DFT results

Task: estimate the r2SCAN+SOC result for the Mg_Nb defect in D022 niobium trialuminide (space group #139) (1 of 9 replaced).
Answer: substitution energy 2.80 eV

Task: estimate the r²SCAN result for EuCd2Sb2 (space group P-3m1).
Answer: density of states within about 0.4 eV of the Fermi level 0.845 states/eV per atom, spin polarisation near the Fermi level 94.88 % and largest spin moment on one atom 6.561 μB

Task: estimate the r2SCAN+rVV10 result for tetragonal CoPt2Ni2 (space group #107).
Answer: density of states within about 0.4 eV of the Fermi level 1.029 states/eV per atom, spin polarisation near the Fermi level -65.74 % and largest spin moment on one atom 2.151 μB

Task: estimate the r²SCAN result for the Rb_Ba defect (10-fold site) in monoclinic Ba2GeBi2 (space group #12) (1 of 12 replaced).
Answer: substitution energy 1.69 eV